silica (P4_12_12, #92), (001) surface plane, α-cristobalite structure, 20.7 Å slab, cut between atomic planes 0.79 Å apart, with O outermost on both sides, reconstructed in a cell of 4.97 × 9.94 Å, for the O atom 1.04 Å below the outermost atom
functional: r2SCAN
remark: may depend on the slab's thickness; the slab may have begun to change phase, so it may depend on the thickness
Bader charge: -1.62 e
shortest O-Si distance: 1.597 Å

iron monoaluminide (Pm-3m, #221), (100) surface plane, 17.0 Å slab, cut between atomic planes 1.42 Å apart, with Fe outermost on one side and Al on the other, reconstructed in a cell of 5.68 × 5.68 Å, on the side cut with Fe outermost, for the outermost Fe atom
functional: r2SCAN
remark: a lower, probably false magnetic state was set aside
Bader charge: -0.80 e
shortest Fe-Fe distance: 2.248 Å

Pd2Al3 (P-3m1, #164), (10-10) surface plane, D513 structure, 18.2 Å slab, cut between atomic planes 1.22 Å apart, with Al outermost on one side and Pd and Al on the other, reconstructed in a cell of 5.16 × 8.43 Å, on the side cut with Pd and Al outermost, for the Al atom 0.13 Å below the outermost atom
functional: r2SCAN
Bader charge: 1.49 e
shortest Al-Pd distance: 2.512 Å